Calculated properties

## intermediate of the gas-phase reaction Ru(C2H5)Cp(CO)2 + SiH3OH → Ru(OSiH3)Cp(CO)2 + C2H6, singlet, in which the incoming O or N is bound to a CO's carbon; second reactant: a molecular model of a lone silanol, in its smallest model; surface modeled: silica
ωB97X-D3(BJ) results
MBO(O–Si) for the additional bond between reactants 1 and 2: 0.13
Hirshfeld fragment charge (first reactant): 0.12 e